Simulation summary

Compound & System & Method & Remark & Result \\
\hline
clean Ru(0001) surface & HfCl4 adsorbed on a full inhibitor layer of trimethoxy(propyl)silane (bound by Si(nPr)(OMe)3 → SiC6H15O3* + ½ H2; 1.9 per nm²), 1.57 nm² supercell, gas pressure 10 Pa & transition-state theory on optB88-vdW//r²SCAN+rVV10 & not checked against measurements; with estimated vibrations & log10 of the equilibrium fractional coverage by the intact molecule at 250 °C, ignoring reactions -3.9 \\
amorphous HfO$_2$ with 6.7 OH/nm² & tetrakis(tert-butoxo)hafnium adsorbed on a full inhibitor layer of butylphosphonic acid (bound by BuPO3H2 + OH* → PC4H10O3* + H2O; 3.3 per nm²), cell footprint 1.19 nm² & transition-state theory on r²SCAN+rVV10 & not checked against measurements; crowded by its periodic images; one patch of a glass that a learned potential made; with estimated vibrations & activation energy of non-dissociative desorption at 250 °C (Arrhenius) 0.89 eV; log10 of the prefactor of molecular desorption in s⁻¹ at 250 °C 20.8; log10 of the molecular desorption rate constant in s⁻¹ at 150 °C 10.2; log10 of the molecular desorption rate constant in s⁻¹ at 250 °C 12.2 \\
aqueous reaction HOOCCOOH + Zn(OH)(OSn(OH)3)(H2O)2 → Zn(OH)(OC(O)(C(O)(OH)))(H2O)2 + Sn(OH)4 & 1 M undissociated species in pure water, implicit solvent only & r²SCAN-D4/SMD//B3LYP-D4 & checked against only a few measurements & reaction free energy at 25 °C -68.8 kJ/mol \\
In_2 on hydroxylated α-Al$_2$O$_3$(0001) (15.3 bridging OH nm⁻²) & lowest-energy structure found, unreacted with the surface & r²SCAN+rVV10 & this method missed its lab check & island binding energy per atom with respect to well-separated adatoms (> 0 if bound) 0.32 eV; ΔE for detaching one adatom to infinite separation on the surface 0.64 eV; cluster binding energy per atom with respect to atoms in vacuum (> 0 if bound) 1.31 eV \\
amorphous phase of In-Ga-Zn-O with 3:1:2 cation stoichiometry & In atom (bonded to 5 O; 3.30 Å from the defect) at interstitial H (charge +1; as a hydroxyl; nearest metals Zn at 2.3 Å, Ga at 2.4 Å, Zn at 2.7 Å, In at 2.8 Å and Ga at 2.9 Å) & DFT (r2SCAN) & such values missed their lab check, which had only other elements; a learned potential made the glass & nuclear quadrupole interaction constant C_Q(¹¹⁵In) -287 MHz; η$_Q$ 0.61 \\
amorphous phase of In-Ga-Zn-O with 1:1:2 cation stoichiometry & O atom (bonded to 2 In, 1 Ga and 1 Zn; 3.59 Å from the defect) at interstitial H (charge -1; as H on metal; nearest metals Zn at 1.7 Å, In at 1.9 Å, Ga at 2.9 Å, Zn at 3.4 Å and Zn at 3.5 Å) & HSE06 on r²SCAN geometries & such values missed their lab check; a learned potential made the glass; usually not the lowest form at this charge & electric quadrupole coupling constant C_Q of the O-17 nucleus -4.40 MHz \\
one Sc atom on suspended single-layer 1H-WS$_2$ with two adjacent S2 double vacancies, each an empty column & at the highest point of the minimum-energy path through the sheet & r²SCAN+rVV10 & the spin state depends on the k-mesh & Hirshfeld magnetic moment of Sc 0.33 μ_B; N↑ − N↓ 1 μ_B \\
SiCl$_4$/Ge(111):H, with each top-layer Ge bonded to a single H & molecular adsorbate, areal density 0.80 nm⁻² & r²SCAN+rVV10 & - & total Bader charge summed over the adsorbate atoms, net of nuclear charge -0.01 e; change in vacuum level on adsorption -0.05 eV \\